Computed values

compound	space group	case	functional	remark	result
hydroxylated α-Al2O3(0001), with 15.3 bridging OH per nm²	-	surface O atom (bonded to 2 Al, and to Al of the adsorbate; accepting an H bond from O; level with the adsorbate-free surface's top heavy atom) beside the adsorbed product of the step O-AlMe(OiPr)* + H2O2 → O-Al(OMe)(OiPr)* + H2O (earlier: AlMe2(OiPr) monomer binds at O-H and loses Me as CH4), coverage 0.73 per nm²	HSE06 ΔSCF on r²SCAN+rVV10 geometries	its lab check passed, but had no case like this; the product may have lower forms	O 1s core ionization energy (relative to the vacuum level of the surface with no adsorbate, calibrated using one experimental peak) 533.83 eV; O 1s binding energy shift relative to the substrate peak -0.32 eV
isolated slab with 6 metal-atom layers built from bulk antipolar Pbca HfO2 in the (010) orientation	-	indexed on a 10.0 × 5.2 × 5.0 Å cell, bare	LDA on r²SCAN+rVV10 geometries	not checked against measurements; it may have no barrier to the lower form; only metastable	γ_surf (mean of both faces) 2.03 J/m²; E_rel (reference: bulk monoclinic P21/c) 561.1 meV per cation; absolute vacuum-level difference between the two surfaces 0.00 eV
β-Si3N4(0001) with 6.0 NH2 and 6.0 NH per nm²	-	band of the twist of CH2 bonded to C and N (mixed with the rock of CH3 bonded to C; one mode per cell) at the reacting site after the step N-Hf(NH2)(NEtMe)2* + NH3 → N-Hf(NH2)2(NEtMe)* + HNEtMe (earlier: Hf(NEtMe)4 binds at N-H and loses NEtMe as HNEtMe, then NH3 replaces the grafted group's NEtMe with NH2, releasing HNEtMe), 1.5 nm² cell	r²SCAN+rVV10	not checked against measurements; the product may have lower forms	out-of-plane IR intensity per cell 0.0 km/mol
InGaZnO4 (amorphous, quench rate = 270 K/ps)	-	O atom (neighbours Zn at 1.89 Å (which has 4 O), Zn at 1.94 Å (4 O), Zn at 2.08 Å (5 O), In at 2.11 Å (6 O)), defect-free, quenched sample 7, 1 eV broadening, energy scale calibrated to ZnO's measured peak	r²SCAN with half a core hole	such values missed their lab check; a learned potential made the glass	O K-edge XANES onset energy at σ = 0.25 Mb 532.04 eV; absorption-weighted mean photon energy ⟨E⟩ at the O K edge from 528 to 548 eV 539.21 eV; energy of the 1st of 4 peaks in the oxygen K-edge X-ray absorption spectrum 534.0 eV; O K-edge absorption peak energy (2nd of 4 peaks) 535.9 eV; O K-edge XANES peak position (peak 3 of 4) 539.6 eV; O K-edge NEXAFS peak position (4th of 4) 545.1 eV
amorphous Ga2O3	-	O atom (bonded to 4 Ga; to 3 Ga without the defect; 2.11 Å from the defect) at an O vacancy holding one H (charge -1; as H on metal; the missing O was bonded to 3 Ga; nearest metals Ga at 1.7 Å, Ga at 1.7 Å, Ga at 2.0 Å, Ga at 3.3 Å and Ga at 3.3 Å)	DFT (r2SCAN)	not checked against measurements; a learned potential made the glass; metals trap two of the electrons; without the cell's charged background, about 0.2 eV higher per unit of positive charge; with the core hole its sign may differ	initial-state O 1s core-level binding energy shift relative to the O average in the defect-free film -0.11 eV; initial-state O 1s core-level binding energy shift relative to the same atom in the defect-free structure 0.09 eV
C adatom on a freestanding 2H-MoS2 monolayer	-	-	hybrid DFT (HSE06)	at one charge the adatom has sunk in, nearly as a split interstitial; the same atoms are lower as another defect; such values missed their lab check	transition level ε(+1/0) measured from the VBM 0.78 eV; transition level ε(+1/0) measured down from the CBM 1.44 eV; defect level ε(+1/0) with respect to the vacuum level -5.60 eV
Al3Ni2	No. 164	P hopping between interstitial positions, at rest P takes a site of Al and pushes that atom out, at the highest saddle for diffusion within the (001) plane, P next to 3 Ni and 6 Al, host Al displaced off the lattice sites	DFT (r2SCAN)	-	lower local-mode energy ħω_⊥ of phosphorus transverse to the path (frozen host) 34 meV; energy ħω of the higher of the two P modes transverse to the diffusion path (frozen lattice) 39 meV
Cu at the Σ3 (111)[1-10] symmetric tilt grain boundary in bcc Ta	-	one solute atom per 0.76 nm²	DFT (r2SCAN)	not checked against measurements; the host has moments that may be an artifact	ΔE_seg,FS from substitutional bulk Ta, minimum-energy site on either fracture surface, negative if bound -1.34 eV
gas-phase dissociation TeMe(NHtBu) → Te(NHtBu) + CH3	-	-	r²SCAN-D4//ωB97X-D3(BJ)	not checked against measurements	BDE at 0 K 1.92 eV
MgO	-	B_Mg–Sc_Mg complex, charge 0, atom: O with 1 B at 1.50 Å and 4 Mg at 2.08 to 2.33 Å, 1.5 Å from the defect	PBEsol ΔSCF on r²SCAN geometries	such values missed their lab check	O 1s core-level shift relative to the perfect crystal 0.87 eV
wurtzite GaN	P63mc	Mn on Ga's site, in the growth that favours it most, with chemical potentials relative to the elements of -0.43 eV for Mn and -0.27 eV for Ga	r²SCAN with HSE06 band edges	not checked against measurements	formation energy at the VBM for charge state +2 -0.80 eV; formation energy at the VBM for charge state +1 0.12 eV; formation energy at the VBM for charge state 0 1.48 eV; formation energy at the VBM for charge state -1 3.44 eV; defect formation energy E^f for a mid-gap Fermi level 1.48 eV
Si	-	Ga_Si–Sn_Si complex, in its lowest form at each charge	DFT (r2SCAN)	the pair may not be bound	transition level ε(0/−1) measured from the VBM 0.08 eV; pressure coefficient of the (0/-1) charge transition level with respect to the valence band edge -2 meV/GPa; pressure coefficient of EC − ε(0/-1) -16 meV/GPa
bare hexagonal La2O3(0001)	-	ordered monolayer of the carboxylic acid C9H18O2 (R-COOH → RCOO* + H*, R = octyl, H* on a surface anion)	BEEF-vdW on rev-vdW-DF2 geometries	not checked against measurements; a small difference, which magnifies errors; at one density or more, includes a rearrangement of the surface	ΔE_rxn per additional molecule for a coverage change from 2.99 to 3.74 nm⁻² (exothermic if negative) -1.7 eV; ΔE_rxn per additional molecule for a coverage change from 3.74 to 4.99 nm⁻² (exothermic if negative) -0.4 eV
Al3InP4	No. 215	Pt_i center, an ordered alloy	hybrid DFT (HSE06)	-	shortest Pt–P bond length, q = +2 2.15 angstrom; shortest Pt–P bond length, q = +1 2.22 angstrom; shortest Pt–P bond length, q = 0 2.31 angstrom
hydroxylated (101) face of α-cristobalite SiO2 with 4.9 OH nm⁻² present as single silanols	-	band of the Si-O stretch of O bonded to Hf and Si (mixed with the Hf-O stretch of O bonded to Hf and Si; one mode per cell) at the reacting site before the step O-HfCl3* + O → O-HfOCl2* + Cl (earlier: HfCl4 binds at O-H and loses Cl as HCl), 1.6 nm² cell	DFT (PBEsol)	not checked against measurements; rough, from few k-points	IR intensity per cell summed over both in-plane directions 260 km/mol
pristine Cu(100)	-	C atom (bonded to 2 H and C, and to Cu of the surface; one of 2 alike) of intact adsorbed C2H4, coverage 0.99 per nm²	r²SCAN+rVV10	-	bond distance R(C–H) 1.09 angstrom; C–C bond length 1.37 angstrom; C–Cu bond length to the surface 2.18 angstrom; Δz above the uppermost heavy atom of the adsorbate-free surface 2.3 angstrom
amorphous oxide of In and Ga in the atomic ratio 3:1	-	O atom (bonded to 3 In and 1 Ga; 3.95 Å from the defect) at interstitial H (charge +1; as a hydroxyl; nearest metals Ga at 2.2 Å, In at 2.6 Å, In at 2.6 Å, In at 2.7 Å and In at 2.7 Å)	LAK on r²SCAN geometries	such values missed their lab check; a learned potential made the glass	oxygen-17 quadrupolar coupling C_Q 2.29 MHz
HfO2 (monoclinic, (001) orientation) on SiO2 (amorphous)	-	O atom (bonded to 3 Hf at 2.01 to 2.09 Å; 2.4 Å from the defect's centre; 3.3 Å into the monoclinic HfO2 from the interface) at an O vacancy (charge 0; 2.5 Å into the monoclinic HfO2 from the interface) in a stack	hybrid DFT (HSE06)	one small model of the interface	ground-state O partial charge from intrinsic atomic orbitals -0.72 e
amorphous 3:2:1 indium-gallium-zinc oxide	-	O atom (bonded to 3 In and 1 Ga; 3.57 Å from the defect) at an O vacancy (charge 0; the missing O was bonded to 3 In and 1 Ga; nearest metals Ga at 1.6 Å, In at 2.0 Å, In at 2.6 Å, In at 2.6 Å and In at 3.6 Å)	DFT (r2SCAN)	such values missed their lab check; a learned potential made the glass	oxygen-17 quadrupolar coupling C_Q -2.40 MHz; EFG asymmetry parameter η 0.31
amorphous 1:3:6 indium-gallium-zinc oxide	-	O atom (neighbours Ga at 1.81 Å (which has 4 O), Zn at 1.90 Å (4 O), Zn at 1.97 Å (4 O); 2.46 Å from the defect) at an O vacancy (charge 0; the missing O was bonded to 2 Ga and 2 Zn; nearest metals Ga at 1.5 Å, Zn at 1.6 Å, Zn at 2.3 Å, Ga at 2.7 Å and Ga at 3.5 Å), 1 eV broadening, energy scale calibrated to ZnO's measured peak	r²SCAN with half a core hole	not checked against measurements; a learned potential made the glass	O K-edge σ_abs at peak 1 of 3 0.50 Mb; O K-edge absorption cross section at the 2nd of 3 peaks 1.35 Mb; σ_peak (O K-edge XAS, peak 3 of 3) 0.62 Mb
α-AlF3(01-12) (CN = 5 site)	-	ligand transfer F* + HI → I* + HF, which hands I to a top Al atom (originally bonded to 5 F), 1.92 nm² cell	HSE06-D3(BJ)//r²SCAN+rVV10	not checked against measurements	E_ads before reaction (negative = bound) -0.82 eV; net reaction energy including product desorption, relative to the separated reactants 0.36 eV
Ge	-	Ti_i center, at the measured lattice, charge +2, spin 1, about C3v symmetry, nucleus: Ge with 4 Ge at 2.44 to 2.57 Å and 1 Ti at 2.58 Å, 2.58 Å from the atom with the most spin, mean of 3 alike	PBEsol on HSE06 geometries	the isotropic part lacks core polarization	a_iso(⁷³Ge) 0.27 MHz; ⁷³Ge axial hyperfine parameter b (defined by A∥ = a + 2b) 0.25 MHz
BN	No. 216	Co_B center, charge +1, spin 1/2, about Cs symmetry, nucleus: N with 4 B at 1.54 to 1.57 Å, 3.96 Å from the atom with the most spin	DD-PBE0 on HSE06 geometries	-	¹⁴N isotropic hyperfine coupling constant 4.56 MHz; nitrogen-14 anisotropic hyperfine parameter (A∥ − a)/2 1.02 MHz; ¹⁴N quadrupole coupling constant e²qQ/h -0.31 MHz; spin density integrated over the atom's Voronoi cell 0.015 electrons
transfer of one hydrogen atom from (CH3)3CNH2* to the surface, leaving CH3C(CH2)(CH3)NH2*, on Ir(111) initially covered with 1.9 Cp rings/nm²	-	1.61 nm² cell	r²SCAN+rVV10//rev-vdW-DF2	the same calculation in rev-vdW-DF2 missed its lab check on clean surfaces' barriers; the layer has a lower arrangement that the search missed; any barrier to entering the layer is left out	energy of the activated complex relative to the reactant in the gas phase -0.76 eV